an As dangling bond (backed by one As, one Ga and one In) with O in place of the As near the interface of Al2O3 on As-terminated In0.5Ga0.5As(001), 1.3 Å into the In0.5Ga0.5As from interface 2, the lower As-terminated (001) face of In0.5Ga0.5As against Al2O3; r2SCAN meta-GGA (remark: one site in one model; shallow levels aren't counted; the defect moves or rebonds away from this site); stable charge state for EF from EV to EC in In0.5Ga0.5As: -1 e